a-GaZnO (Ga:Zn = 1:2), Ga atom (bonded to 4 O; 3.42 Å from the defect) at an O vacancy holding two H (charge +2; as one H on metal and a hydroxyl; the missing O was bonded to 4 Zn; nearest metals Zn at 1.8 Å, Zn at 1.9 Å, Zn at 2.1 Å, Zn at 2.4 Å and Zn at 3.4 Å); r2SCAN meta-GGA (remark: not checked against measurements; a learned potential made the glass; without the cell's charged background, about 0.2 eV higher per unit of positive charge; with the core hole its sign may differ); initial-state Ga 1s core-level shift (CLS) from the mean Ga binding energy in the defect-free film: -0.05 eV; ΔE_B(Ga 1s, initial state) with respect to the same site in the defect-free cell: -0.13 eV
amorphous In-Ga-Zn oxide (In:Ga:Zn = 2:1:1), Ga atom (bonded to 4 O; 3.83 Å from the defect) at interstitial H (charge -1; as H on metal; nearest metals In at 1.8 Å, In at 2.7 Å, Zn at 2.8 Å, Zn at 2.9 Å and Zn at 3.5 Å); r2SCAN meta-GGA (remark: not checked against measurements; a learned potential made the glass; usually not the lowest form at this charge; without the cell's charged background, about 0.2 eV higher per unit of positive charge; with the core hole its sign may differ); initial-state Ga 1s core-level shift (CLS) from the mean Ga binding energy in the defect-free film: -0.03 eV; ΔE_B(Ga 1s, initial state) with respect to the same site in the defect-free cell: 0.09 eV
a-GaZnO (Ga:Zn = 2:1), Ga atom (bonded to 4 O; to 5 O without the defect; 2.88 Å from the defect) at an O vacancy (charge 0; the missing O was bonded to 3 Ga; nearest metals Ga at 1.3 Å, Ga at 1.8 Å, Ga at 2.9 Å, Zn at 3.4 Å and Ga at 3.5 Å); r2SCAN meta-GGA (remark: not checked against measurements; a learned potential made the glass; includes a lasting rearrangement of the glass; with the core hole its sign may differ); initial-state Ga 1s core-level shift (CLS) from the mean Ga binding energy in the defect-free film: 0.21 eV; ΔE_B(Ga 1s, initial state) with respect to the same site in the defect-free cell: 0.12 eV
a-InGaO (In:Ga = 1:5), Ga atom (bonded to 4 O; 3.50 Å from the defect) at interstitial H (charge -1; as H on metal; nearest metals Ga at 1.7 Å, Ga at 1.8 Å, Ga at 2.7 Å, Ga at 3.2 Å and Ga at 3.2 Å); r2SCAN meta-GGA (remark: not checked against measurements; a learned potential made the glass; usually not the lowest form at this charge; without the cell's charged background, about 0.2 eV higher per unit of positive charge; with the core hole its sign may differ); initial-state Ga 1s core-level shift (CLS) from the mean Ga binding energy in the defect-free film: 0.23 eV; ΔE_B(Ga 1s, initial state) with respect to the same site in the defect-free cell: 0.04 eV
amorphous Ga2O3, Ga atom (with a share of the trapped electrons; neighbours O at 1.89, 1.96, 1.97 and 2.17 Å; nearest metal Ga at 2.78 Å; 1.66 Å from the defect) at an O vacancy (charge 0; the missing O was bonded to 3 Ga; nearest metals Ga at 1.4 Å, Ga at 1.7 Å, Ga at 2.5 Å, Ga at 3.3 Å and Ga at 3.4 Å); r2SCAN meta-GGA (remark: not checked against measurements; a learned potential made the glass; with the core hole its sign may differ); initial-state Ga 1s core-level shift (CLS) from the mean Ga binding energy in the defect-free film: 0.41 eV; ΔE_B(Ga 1s, initial state) with respect to the same site in the defect-free cell: 0.18 eV
amorphous oxide with a metal composition of In:Ga:Zn = 1:4:1, Ga atom (with a share of the trapped electrons; neighbours O at 1.87, 1.89 and 1.90 Å; nearest metal Ga at 2.59 Å; 1.54 Å from the defect) at an O vacancy (charge 0; the missing O was bonded to 2 Ga and 1 Zn; nearest metals Ga at 1.5 Å, Ga at 1.6 Å, Zn at 2.2 Å, Zn at 3.6 Å and Zn at 3.6 Å); r2SCAN meta-GGA (remark: not checked against measurements; a learned potential made the glass; with the core hole its sign may differ); initial-state Ga 1s core-level shift (CLS) from the mean Ga binding energy in the defect-free film: 0.14 eV; ΔE_B(Ga 1s, initial state) with respect to the same site in the defect-free cell: 0.34 eV
a-InGaO (In:Ga = 1:2), Ga atom (bonded to 5 O; 2.36 Å from the defect) at an O vacancy holding two H (charge +2; as one H on metal and a hydroxyl; the missing O was bonded to 1 In and 2 Ga; nearest metals Ga at 1.9 Å, In at 2.2 Å, Ga at 2.5 Å, Ga at 2.8 Å and Ga at 3.6 Å); r2SCAN meta-GGA (remark: not checked against measurements; a learned potential made the glass; without the cell's charged background, about 0.2 eV higher per unit of positive charge; with the core hole its sign may differ); initial-state Ga 1s core-level shift (CLS) from the mean Ga binding energy in the defect-free film: 0.00 eV; ΔE_B(Ga 1s, initial state) with respect to the same site in the defect-free cell: 0.32 eV
a-InGaZnO4 (cooling rate 3 K/ps), Ga atom (neighbours O at 1.81, 1.84, 1.85 and 1.91 Å; nearest metal In at 3.10 Å; 2.43 Å from the defect) at interstitial H (charge +1; as a hydroxyl; nearest metals Ga at 2.4 Å, Zn at 2.5 Å, In at 2.9 Å, Zn at 3.0 Å and Ga at 3.3 Å); r2SCAN meta-GGA (remark: not checked against measurements; a learned potential made the glass; without the cell's charged background, about 0.2 eV higher per unit of positive charge; with the core hole its sign may differ); initial-state Ga 1s core-level shift (CLS) from the mean Ga binding energy in the defect-free film: 0.41 eV; ΔE_B(Ga 1s, initial state) with respect to the same site in the defect-free cell: 0.23 eV
a-InGaO (In:Ga = 3:1), Ga atom (bonded to 4 O; 3.38 Å from the defect) at interstitial H (charge -1; as H on metal; nearest metals Ga at 1.6 Å, Ga at 2.9 Å, In at 2.9 Å, In at 3.0 Å and Ga at 3.2 Å); r2SCAN meta-GGA (remark: not checked against measurements; a learned potential made the glass; usually not the lowest form at this charge; without the cell's charged background, about 0.2 eV higher per unit of positive charge; with the core hole its sign may differ); initial-state Ga 1s core-level shift (CLS) from the mean Ga binding energy in the defect-free film: -0.01 eV; ΔE_B(Ga 1s, initial state) with respect to the same site in the defect-free cell: -0.08 eV
amorphous In-Ga oxide (In:Ga = 2:1), Ga atom (bonded to 5 O; 2.86 Å from the defect) at an O vacancy (charge 0; the missing O was bonded to 2 In and 2 Ga; nearest metals In at 1.7 Å, Ga at 1.7 Å, In at 2.1 Å, Ga at 2.9 Å and Ga at 3.6 Å); r2SCAN meta-GGA (remark: not checked against measurements; a learned potential made the glass; includes a lasting rearrangement of the glass; with the core hole its sign may differ); initial-state Ga 1s core-level shift (CLS) from the mean Ga binding energy in the defect-free film: 0.06 eV; ΔE_B(Ga 1s, initial state) with respect to the same site in the defect-free cell: -0.04 eV
amorphous oxide with a metal composition of In:Ga:Zn = 2:3:1, Ga atom (bonded to 5 O; 3.98 Å from the defect) at an O vacancy holding one H (charge +1; as H on metal; the missing O was bonded to 1 In, 1 Ga and 1 Zn; nearest metals In at 1.7 Å, Zn at 2.1 Å, Ga at 2.4 Å, In at 3.2 Å and In at 3.4 Å); r2SCAN meta-GGA (remark: not checked against measurements; a learned potential made the glass; includes a lasting rearrangement of the glass; without the cell's charged background, about 0.2 eV higher per unit of positive charge; with the core hole its sign may differ); initial-state Ga 1s core-level shift (CLS) from the mean Ga binding energy in the defect-free film: -0.29 eV; ΔE_B(Ga 1s, initial state) with respect to the same site in the defect-free cell: -0.01 eV
amorphous oxide with a metal composition of In:Ga:Zn = 1:3:2, Ga atom (bonded to 4 O; 3.77 Å from the defect) at an O vacancy (charge 0; the missing O was bonded to 1 Ga and 3 Zn; nearest metals Zn at 1.2 Å, Ga at 1.4 Å, Zn at 3.0 Å, Zn at 3.2 Å and Ga at 3.2 Å); r2SCAN meta-GGA (remark: not checked against measurements; a learned potential made the glass; includes a lasting rearrangement of the glass; with the core hole its sign may differ); initial-state Ga 1s core-level shift (CLS) from the mean Ga binding energy in the defect-free film: -0.08 eV; ΔE_B(Ga 1s, initial state) with respect to the same site in the defect-free cell: -0.05 eV
a-GaZnO (Ga:Zn = 5:1), Ga atom (with a share of the trapped electrons; neighbours O at 1.91, 1.91 and 1.92 Å; nearest metal Zn at 2.48 Å; 1.78 Å from the defect) at an O vacancy holding one H (charge -1; as H on metal; the missing O was bonded to 2 Ga and 2 Zn; nearest metals Zn at 1.6 Å, Ga at 1.8 Å, Ga at 2.1 Å, Zn at 2.2 Å and Ga at 3.2 Å); r2SCAN meta-GGA (remark: not checked against measurements; a learned potential made the glass; metals trap two of the electrons; without the cell's charged background, about 0.2 eV higher per unit of positive charge; with the core hole its sign may differ); initial-state Ga 1s core-level shift (CLS) from the mean Ga binding energy in the defect-free film: -0.50 eV; ΔE_B(Ga 1s, initial state) with respect to the same site in the defect-free cell: -0.69 eV
amorphous oxide with a metal composition of In:Ga:Zn = 1:1:2, Ga atom (neighbours O at 1.86, 1.90, 1.94, 2.05 and 2.07 Å; nearest metal Ga at 2.77 Å; 2.53 Å from the defect) at interstitial H (charge +1; as a hydroxyl; nearest metals Ga at 2.5 Å, In at 2.6 Å, In at 2.7 Å, Ga at 2.9 Å and Zn at 3.0 Å); r2SCAN meta-GGA (remark: not checked against measurements; a learned potential made the glass; without the cell's charged background, about 0.2 eV higher per unit of positive charge; with the core hole its sign may differ); initial-state Ga 1s core-level shift (CLS) from the mean Ga binding energy in the defect-free film: 0.32 eV; ΔE_B(Ga 1s, initial state) with respect to the same site in the defect-free cell: 0.28 eV
a-GaZnO (Ga:Zn = 1:1), Ga atom (bonded to 4 O; 3.41 Å from the defect) at an O vacancy holding two H (charge 0; as two H on metals; the missing O was bonded to 2 Ga and 1 Zn; nearest metals Ga at 1.8 Å, Ga at 1.9 Å, Zn at 2.4 Å, Zn at 2.6 Å and Ga at 3.4 Å); r2SCAN meta-GGA (remark: not checked against measurements; a learned potential made the glass; includes a lasting rearrangement of the glass; with the core hole its sign may differ); initial-state Ga 1s core-level shift (CLS) from the mean Ga binding energy in the defect-free film: 0.58 eV; ΔE_B(Ga 1s, initial state) with respect to the same site in the defect-free cell: 0.16 eV
amorphous In-Ga-Zn oxide (In:Ga:Zn = 4:1:1), Ga atom (bonded to 4 O; 2.61 Å from the defect) at an O vacancy (charge +2; the missing O was bonded to 2 In and 1 Ga; nearest metals In at 2.3 Å, Ga at 2.6 Å, In at 2.8 Å, Zn at 3.0 Å and In at 3.8 Å); r2SCAN meta-GGA (remark: not checked against measurements; a learned potential made the glass; without the cell's charged background, about 0.2 eV higher per unit of positive charge; with the core hole its sign may differ); initial-state Ga 1s core-level shift (CLS) from the mean Ga binding energy in the defect-free film: 0.27 eV; ΔE_B(Ga 1s, initial state) with respect to the same site in the defect-free cell: 0.54 eV
amorphous oxide with a metal composition of In:Ga:Zn = 2:1:3, Ga atom (bonded to 4 O; 3.38 Å from the defect) at an O vacancy (charge 0; the missing O was bonded to 2 In and 1 Zn; nearest metals In at 2.0 Å, Zn at 2.3 Å, In at 2.6 Å, Zn at 2.6 Å and In at 3.0 Å); r2SCAN meta-GGA (remark: not checked against measurements; a learned potential made the glass; it may ionize in a larger cell; with the core hole its sign may differ); initial-state Ga 1s core-level shift (CLS) from the mean Ga binding energy in the defect-free film: 0.30 eV; ΔE_B(Ga 1s, initial state) with respect to the same site in the defect-free cell: 0.04 eV
amorphous In-Ga-Zn oxide (In:Ga:Zn = 1:1:4), Ga atom (bonded to 4 O; 3.29 Å from the defect) at interstitial H (charge +1; as a hydroxyl; nearest metals Zn at 2.3 Å, Ga at 2.4 Å, Zn at 2.5 Å, Ga at 2.6 Å and Zn at 3.1 Å); r2SCAN meta-GGA (remark: not checked against measurements; a learned potential made the glass; includes a lasting rearrangement of the glass; without the cell's charged background, about 0.2 eV higher per unit of positive charge; with the core hole its sign may differ); initial-state Ga 1s core-level shift (CLS) from the mean Ga binding energy in the defect-free film: -0.14 eV; ΔE_B(Ga 1s, initial state) with respect to the same site in the defect-free cell: -0.01 eV